Computed values

According to DFT-r2SCAN, Ca2Al3O5(OH)3 in #64 has a distance to the next valence band of 0.00 eV.
At the r2SCAN+rVV10 level, C7H10N6O8S in #2 shows an electrons per atom (filled shells, N 2p) of 2.8, a band centre from the valence band top (filled shells, N 2p) of -7.37 eV, an electrons per atom (filled shells, S 3p) of 4.4 and a band centre from the valence band top (filled shells, S 3p) of -1.02 eV.
According to DFT-r2SCAN, CaAsP in #6 has a nearest neighbours (As–P) of 2.38 Å, a nearest neighbours (Ca–P) of 2.99 Å and a nearest neighbours (Ca–As) of 3.00 Å.
According to DFT-r2SCAN, SrCrO4 in Cmcm has an electron mass (along c) of 1.6 m_e, an electron mass (along a) of 1.7 m_e and an electron mass (along b) of 1.7 m_e.
At the DFT-r2SCAN level, SrGa2Al in #62 shows a plasma frequency of 3.10 eV, a rms Fermi velocity of 5.45 ×10⁵ m/s, a resistivity times mean free path of 30.4 ×10⁻¹⁶ Ω m², a lowest plasma frequency of 1.69 eV, a highest plasma frequency of 4.77 eV and a resistivity times mean free path along best axis of 14.0 ×10⁻¹⁶ Ω m².
At the r2SCAN+rVV10 level, C15H19CoO in #2 shows a field gradient Vzz (Co) of 10.5 ×10²¹ V/m², a field gradient's asymmetry (Co) of 0.21, a quadrupole coupling size (Co) of 107 MHz, a highest NQR line (Co) of 22.8 MHz, a field gradient Vzz (O) of -17.6 ×10²¹ V/m² and a field gradient's asymmetry (O) of 0.17.
According to DFT-r2SCAN, MoMnAs2 in #31 has a mean Bader charge (Mo) of 0.68 e, a mean Bader charge (Mn) of 0.80 e and a mean Bader charge (As) of -0.74 e.
At the DFT-r2SCAN level, Tl2InAlF6 in #148 shows a mean Bader basin volume (Tl) of 28.2 Å³, a mean Bader basin volume (In) of 24.7 Å³, a mean Bader basin volume (Al) of 3.0 Å³ and a mean Bader basin volume (F) of 14.1 Å³.